1. rhombohedral CrCl3 in R-3, neutral Cr vacancy, 32-atom cell: r2SCAN+rVV10 mean outward NN displacement Δr around the defect 0.067 angstrom, maximum displacement of a host atom from its unrelaxed position 0.165 angstrom
2. Pt₃Te₂SSe₃, 2D form: DFT (PBEsol) (remark: doubtful) electron affinity 4.02 eV
3. NbW₄(0001) slab in R-3m, thickness t = 9.3 Å: DFT (PBE) DOS within ~0.2 eV of EF 0.794 states/eV per atom
4. 2H-WSSe in P63mc, sheet, 1 layer: r2SCAN+D3(BJ) CBM effective mass 0.33 m_0
5. Zn₂SSe in P3m1, neutral vacancy on the zinc sublattice (V_Zn) (site 4 of 6), 48 atoms per supercell: DFT (PBEsol) mean outward NN displacement Δr around the defect -0.079 angstrom, maximum displacement of a host atom from its unrelaxed position 0.254 angstrom
6. SnSi₅N₈ in Pm, neutral vacancy on the nitrogen sublattice (V_N) (site 4 of 8), 28 atoms per supercell: DFT (r2SCAN) (remark: doubtful) computed largest gap near EF 0.788 eV
7. Hf₅MnAs₄ in C2/m: SevenNet-l3i5 (machine-learned potential) ΘD (elastic) 258.5 K
8. Sn₂SeS in P4/mmm: PET-OMat-S (machine-learned potential) highest zone-center phonon frequency of the computed cell 97.87 cm⁻¹
9. SnSi₃(100) slab in Pmn2₁, film thickness: 8.1 Å, termination: H: BLYP computed Eg 1.32 eV
10. MnAu₂(110) slab in I4/mmm, thickness t = 7.1 Å: DFT (PBEsol) mean NN distance 2.735 angstrom, extent of the slab's atomic coordinates along the surface normal 4.745 angstrom, shortest interatomic distance 2.722 angstrom
11. In₄Ga₂P₃Sb₂As in Cm: DFT (PBEsol) E_f -0.15 eV/atom
12. GeSi3C3Sn in P3m1, (11-20) surface, 6.8 Å film: DFT (PBE) electron affinity 4.27 eV
13. AgCuAl2 in P2/m, Ge substituting for Al (next to 2 Ag, 6 Al and 4 Cu), under +2.4% of biaxial strain in the (001) plane (on the ordered crystal's own axes), 6.25% Ge: DFT (PBE) unit cell dimension a 4.741 angstrom, b-axis lattice constant 2.969 angstrom, lattice constant c 4.845 angstrom, average distance from the dopant site to its 12 nearest neighbors 2.859 angstrom, per-atom volume change ΔV/V0 0.209 %
14. half-Heusler NiMnSb(110) slab, thickness t = 6.3 Å: DFT (PBEsol) (remark: doubtful: the average over energy may be far from the value at the Fermi level itself, and can even change the other way) spin polarization P close to the Fermi level 43.72 %
15. TaCr2 in P63/mmc, (10-10) surface, 4.2 Å film: DFT (PBEsol) (remark: doubtful) computed Eg 0.00 eV
16. L10 PdNi in P4/mmm: MEAM (force field) (remark: without LO-TO splitting) top zone-centre optical mode 244 cm⁻¹
17. HfZr₂Se₆ in P-31m, 2D form, 2-layer stack: PBE+D3(BJ) mean NN distance 2.674 angstrom, vertical distance between the top and bottom atoms 9.261 angstrom, average spacing between neighboring layers 6.072 angstrom
18. Ga2AlPAs2 in Cm, (010) surface, 4.0 Å film: HSE06@PBE electron affinity 3.40 eV
19. HfZr₃S₂Se₆ in Pm, neutral vacancy on the selenium sublattice (V_Se) (site 1 of 6), pure-element reservoirs, 24-atom supercell: PBE+D3(BJ) (remark: doubtful) E_form 3.54 eV
20. Sc₃AlN₄(11-20) slab in R-3m, thickness t = 6.3 Å: PET-OMat-S+D3(BJ) (machine-learned potential) surface energy per unit area 2.95 J/m2
21. Cu2Sb-type MnAlGe in P4/nmm: DFT (PBEsol) E_f -0.23 eV/atom
22. Sn₂GeSi in P-4m2, neutral silicon antisite on the germanium site (Si_Ge), 32 atoms per supercell: HSEsol computed largest gap near EF 0.675 eV, computed ε(lowest unoccupied) − ε(highest occupied) 0.675 eV
23. In₂GaAs₃ in I-4m2, neutral vacancy on the arsenic sublattice (V_As) (next to 2 Ga and 2 In), pure-element reservoirs, 30-atom supercell: MACE-MPA-0 (machine-learned potential) E_form 2.08 eV
24. beta1-NiZn(110) slab, thickness t = 5.8 Å: vdW-DF2 (remark: doubtful: it includes the strain energy of another functional's geometry) surface energy per unit area 1.42 J/m2